Calculations on NaOH [P21/m, No. 11] with HSE yield an ε_∞ of 2.22, a RI of 1.49, a birefringence of 0.042, a reflectivity below the band gap of 0.039 and a high-frequency polarizability α_∞ of 2.01 Å³ per formula unit. As measured, NaOH (orthorhombic, Cmcm) has a refractive index of 1.472 (at 589 nm, greatest principal value).
Calculations on Ta2Bi4O11 [P-1, No. 2] with HSE yield an ε_∞ of 5.31, a RI of 2.30, a birefringence of 0.083, a reflectivity below the band gap of 0.156 and a high-frequency polarizability α_∞ of 34.8 Å³ per formula unit.
With r²SCAN+U and HSE06, we obtain for CoMgF6 [P-31c, No. 163] an ε_∞ of 2.64, a lattice contribution to the static dielectric constant of 2.88, a RI of 1.63, a birefringence of 0.003, a reflectivity below the band gap of 0.057 and a high-frequency polarizability α_∞ of 7.37 Å³ per formula unit.
With HSE, we obtain for InGd3O6 [R-3, No. 148] an ε_∞ of 3.75, a RI of 1.94, a birefringence of 0.025, a reflectivity below the band gap of 0.102 and a high-frequency polarizability α_∞ of 17.2 Å³ per formula unit.
Calculations on β-InSe [P63/mmc] with HSE yield an ε_∞ of 6.85, a RI of 2.62, a birefringence of 0.128, a reflectivity below the band gap of 0.200 and a high-frequency polarizability α_∞ of 9.33 Å³ per formula unit. In experiments on it, the electronic permittivity is 6.7 (β, in the basal plane, 298 K, Lorentz oscillator reflectance fit).
Calculations on BaPTe3 [P21/c, No. 14] with r²SCAN and r²SCAN+rVV10 yield an ε_∞ of 8.36, a lattice contribution to the static dielectric constant of 3.30, a RI of 2.89, a birefringence of 0.123, a reflectivity below the band gap of 0.236 and a high-frequency polarizability α_∞ of 29.7 Å³ per formula unit.
Calculations on Ga2BaAs2 [P21/c, No. 14] with HSE yield an ε_∞ of 11.1, a RI of 3.34, a birefringence of 0.430, a reflectivity below the band gap of 0.290 and a high-frequency polarizability α_∞ of 23.5 Å³ per formula unit.
With HSE, we obtain for Cr3YBa2O7 [Pmmm, No. 47] an ε_∞ of 5.66, a RI of 2.38, a birefringence of 0.383, a reflectivity below the band gap of 0.166 and a high-frequency polarizability α_∞ of 25.4 Å³ per formula unit.
With r²SCAN, we obtain for Pt4Zr2HfSb4 [I-42m, No. 121] an ε_∞ of 15.7, a lattice contribution to the static dielectric constant of 2.66, a RI of 3.96, a birefringence of 0.058, a reflectivity below the band gap of 0.357 and a high-frequency polarizability α_∞ of 50.4 Å³ per formula unit.
With r²SCAN, we obtain for InMg2SbN4 [Pmn21, No. 31] an ε_∞ of 5.46, a lattice contribution to the static dielectric constant of 4.04, a RI of 2.34, a birefringence of 0.127, a reflectivity below the band gap of 0.161 and a high-frequency polarizability α_∞ of 15.9 Å³ per formula unit.
Calculations on TmRbS2 [R-3m, No. 166] with r²SCAN and r²SCAN+rVV10 yield an ε_∞ of 4.48, a lattice contribution to the static dielectric constant of 6.18, a RI of 2.12, a birefringence of 0.200, a reflectivity below the band gap of 0.128 and a high-frequency polarizability α_∞ of 13.4 Å³ per formula unit.
Calculations on GdBa2Cl7 [P21/c, No. 14] with HSE yield an ε_∞ of 3.13, a RI of 1.77, a birefringence of 0.022, a reflectivity below the band gap of 0.077 and a high-frequency polarizability α_∞ of 27.5 Å³ per formula unit.
Calculations on AgSeO3 [C2/m] with r²SCAN+rVV10 and HSE06 yield an ε_∞ of 5.08, a lattice contribution to the static dielectric constant of 2.73, a RI of 2.25, a birefringence of 0.475, a reflectivity below the band gap of 0.149 and a high-frequency polarizability α_∞ of 10.7 Å³ per formula unit.
Calculations on BiLaO2S [P3m1, No. 156] with HSE yield an ε_∞ of 6.24, a RI of 2.50, a birefringence of 0.003, a reflectivity below the band gap of 0.183 and a high-frequency polarizability α_∞ of 14.6 Å³ per formula unit.
With HSE, we obtain for V5CdK4O15Cl [P4, No. 75] an ε_∞ of 3.13, a RI of 1.77, a birefringence of 0.178, a reflectivity below the band gap of 0.077 and a high-frequency polarizability α_∞ of 43.7 Å³ per formula unit.
Calculations on ZrPtSr2O6 [Fm-3m, No. 225] with HSE yield an ε_∞ of 4.72, a RI of 2.17, a birefringence of 0.000, a reflectivity below the band gap of 0.136 and a high-frequency polarizability α_∞ of 17.4 Å³ per formula unit.
Calculations on NaScCl4 [Pbcn] with r²SCAN and r²SCAN+rVV10 yield an ε_∞ of 2.95, a lattice contribution to the static dielectric constant of 3.58, a RI of 1.72, a birefringence of 0.057, a reflectivity below the band gap of 0.070 and a high-frequency polarizability α_∞ of 13.9 Å³ per formula unit.
Calculations on CdMgTe2 [Amm2, No. 38] with HSE yield an ε_∞ of 5.79, a RI of 2.41, a birefringence of 0.133, a reflectivity below the band gap of 0.170 and a high-frequency polarizability α_∞ of 19.9 Å³ per formula unit.
Calculations on MnP2O8 [C2/c, No. 15] with HSE yield an ε_∞ of 3.45, a RI of 1.86, a birefringence of 0.215, a reflectivity below the band gap of 0.090 and a high-frequency polarizability α_∞ of 14.6 Å³ per formula unit.
Calculations on HgOHF [P212121, No. 19] with r²SCAN yield an ε_∞ of 3.43, a lattice contribution to the static dielectric constant of 5.32, a RI of 1.85, a birefringence of 0.180, a reflectivity below the band gap of 0.089 and a high-frequency polarizability α_∞ of 5.45 Å³ per formula unit.
Calculations on Mo2YLiO8 [P-1, No. 2] with HSE yield an ε_∞ of 3.55, a RI of 1.88, a birefringence of 0.096, a reflectivity below the band gap of 0.094 and a high-frequency polarizability α_∞ of 17.1 Å³ per formula unit.
With HSE, we obtain for Cr2MgO6 [Amm2, No. 38] an ε_∞ of 3.28, a RI of 1.81, a birefringence of 0.463, a reflectivity below the band gap of 0.083 and a high-frequency polarizability α_∞ of 13.5 Å³ per formula unit.
Calculations on Nb4Ca5O15 [P-3m1, No. 164] with HSE yield an ε_∞ of 4.33, a RI of 2.08, a birefringence of 0.102, a reflectivity below the band gap of 0.123 and a high-frequency polarizability α_∞ of 38.2 Å³ per formula unit.
Calculations on BaRhOF4 [Pbcm] with HSE yield an ε_∞ of 14.2, a RI of 3.77, a birefringence of 4.358, a reflectivity below the band gap of 0.337 and a high-frequency polarizability α_∞ of 19.2 Å³ per formula unit.
With r²SCAN+U and HSE06, we obtain for Ni2V2O7 [C2/m] an ε_∞ of 4.91, a lattice contribution to the static dielectric constant of 32.1, a RI of 2.22, a birefringence of 0.116, a reflectivity below the band gap of 0.143 and a high-frequency polarizability α_∞ of 17.5 Å³ per formula unit.
Calculations on Cd4Te3S [Pmm2, No. 25] with r²SCAN and r²SCAN+rVV10 yield an ε_∞ of 7.15, a lattice contribution to the static dielectric constant of 3.31, a RI of 2.67, a birefringence of 0.020, a reflectivity below the band gap of 0.207 and a high-frequency polarizability α_∞ of 41.0 Å³ per formula unit.
With r²SCAN and HSE06, we obtain for Cu5Ba2F14 [C2/c, No. 15] (remark: has imaginary modes) an ε_∞ of 2.44, a RI of 1.56, a birefringence of 0.037, a reflectivity below the band gap of 0.048, a high-frequency polarizability α_∞ of 21.5 Å³ per formula unit and a max. polar LO freq. of 578 1/cm.
With r²SCAN and PBEsol+U, we obtain for graţianite (MnBi2S4) an ε_∞ of 11.1, a RI of 3.34, a birefringence of 0.382, a reflectivity below the band gap of 0.290, a high-frequency polarizability α_∞ of 30.9 Å³ per formula unit and a max. polar LO freq. of 303 1/cm.
Calculations on Co5V4As5 [I-4, No. 82] with HSE yield an ε_∞ of 20.4, a RI of 4.51, a birefringence of 0.001, a reflectivity below the band gap of 0.406 and a high-frequency polarizability α_∞ of 41.4 Å³ per formula unit.
Calculations on AgAsO3 [C2/m, No. 12] with r²SCAN yield an ε_∞ of 4.39, a lattice contribution to the static dielectric constant of 6.30, a RI of 2.09, a birefringence of 0.090, a reflectivity below the band gap of 0.125 and a high-frequency polarizability α_∞ of 7.72 Å³ per formula unit.
Calculations on NaClO4·H2O [C2/c] with r²SCAN yield an ε_∞ of 2.06, a lattice contribution to the static dielectric constant of 2.74, a RI of 1.43, a birefringence of 0.028, a reflectivity below the band gap of 0.032 and a high-frequency polarizability α_∞ of 6.77 Å³ per formula unit.
Calculations on GaInCaO4 [Cmcm, No. 63] with HSE yield an ε_∞ of 3.44, a RI of 1.86, a birefringence of 0.124, a reflectivity below the band gap of 0.090 and a high-frequency polarizability α_∞ of 10.3 Å³ per formula unit.